1. PdSnSe2 [R-3m], (11-20) surface, 3.9 Å film: DFT-PBEsol mean density of states in a window of roughly ±0.2 eV centred on EF 0.491 states/eV per atom
2. NdRh2B2C [I4/mmm], (100) surface, 3.8 Å film: PBEsol+SOC mean density of states in a window of roughly ±0.2 eV centred on EF 1.105 states/eV per atom, largest atomic spin magnetic moment 2.959 μ_B, highest atom-resolved orbital moment mL in absolute value 2.110 μ_B
3. SrAuP, (100) surface slab, ≈8-Å-thick layer, indices in the ordered crystal's lattice basis: DFT-PBEsol mean density of states in a window of roughly ±0.2 eV centred on EF 0.367 states/eV per atom
4. (10-10)-oriented hexagonal YCuPb surface [P6_3mc], 3.9 Å slab: HSE03 mean density of states in a window of roughly ±0.2 eV centred on EF 0.505 states/eV per atom